1. WVSe₂Te₂ (space group P3m1): DFT-LDA electronic DOS in a window of about ±0.2 eV centered on the Fermi energy 0.328 states/eV per atom, degree of spin polarisation around EF -23.55 %, maximum local spin moment 0.734 μB
2. LaPd2Si (space group R-3m), on the lattice of LaPd2Ga: MS2 electronic DOS in a window of about ±0.2 eV centered on the Fermi energy 0.579 states/eV per atom, avg. Fermi velocity vF 5.229 10⁵ m/s
3. L12 Pt3Ag (space group Pm-3m), +1.6% uniaxial strain along [001], other dimensions held: rVV10 (remark: doubtful) electronic DOS in a window of about ±0.2 eV centered on the Fermi energy 1.021 states/eV per atom
4. SrHg₃Ga (space group I4mm): SG4 electronic DOS in a window of about ±0.2 eV centered on the Fermi energy 0.419 states/eV per atom
5. Nb₃S₅Te (space group Cm): HSE06+D3(BJ) electronic DOS in a window of about ±0.2 eV centered on the Fermi energy 0.559 states/eV per atom
6. Pd₅SnSe₂ (space group I4/mmm), -3% equibiaxial strain in (001): rVV10 electronic DOS in a window of about ±0.2 eV centered on the Fermi energy 0.381 states/eV per atom, E_strained − E_unstrained 15.58 meV/atom, ⟨σ∥⟩ (tension positive) -4.997 GPa
7. Ti4WRu3 (space group I4/mmm): r2SCAN meta-GGA electronic DOS in a window of about ±0.2 eV centered on the Fermi energy 0.716 states/eV per atom
8. Ti₂ZnGe₃ (space group Amm2), -2% equibiaxial strain in (100): r2SCAN+SOC electronic DOS in a window of about ±0.2 eV centered on the Fermi energy 0.464 states/eV per atom, E_strained − E_unstrained 8.341 meV/atom, ⟨σ∥⟩ (tension positive) -4.441 GPa
9. LiMn₃S₄F₂ (space group P3̄m1), -2% axial strain in the [112̄0] direction: rVV10 electronic DOS in a window of about ±0.2 eV centered on the Fermi energy 0.372 states/eV per atom, degree of spin polarisation around EF 65.76 %, maximum local spin moment 3.979 μB, E_strained − E_unstrained 1.373 meV/atom, stress along the uniaxial loading direction (positive for tension) -1.497 GPa
10. HfZrSiP (space group R3m), on the lattice of HfZrAsP: r2SCAN meta-GGA electronic DOS in a window of about ±0.2 eV centered on the Fermi energy 0.650 states/eV per atom, avg. Fermi velocity vF 3.034 10⁵ m/s, direction-averaged ωp 3.050 eV, bare in-plane plasma frequency ωp,ab 3.216 eV, Drude ħω_p (c-axis component) 2.689 eV, ⟨ρλ⟩ (orientational average) 16.86 10⁻¹⁶ Ω m²
11. TiAu₂Ga (space group P6₃/mmc), cell parameters taken from TiPt₂Ga: r2SCAN meta-GGA electronic DOS in a window of about ±0.2 eV centered on the Fermi energy 0.688 states/eV per atom
12. TaPd₂ (space group Immm), -0.75% axial strain in the [001] direction: r2SCAN+SOC electronic DOS in a window of about ±0.2 eV centered on the Fermi energy 0.560 states/eV per atom, avg. Fermi velocity vF 5.286 10⁵ m/s, E_strained − E_unstrained 0.646 meV/atom, stress along the uniaxial loading direction (positive for tension) -1.874 GPa
13. RuAl₅ (space group P6̄2m): MS1 electronic DOS in a window of about ±0.2 eV centered on the Fermi energy 0.396 states/eV per atom
14. C15 TiCo₂: rSCAN electronic DOS in a window of about ±0.2 eV centered on the Fermi energy 1.341 states/eV per atom
15. Hf₂TiC₃ (space group I4/mmm), cell parameters taken from Hf₂ZrC₃: WC electronic DOS in a window of about ±0.2 eV centered on the Fermi energy 0.148 states/eV per atom
16. YScCTe (space group P3̄m1): r2SCAN meta-GGA electronic DOS in a window of about ±0.2 eV centered on the Fermi energy 0.151 states/eV per atom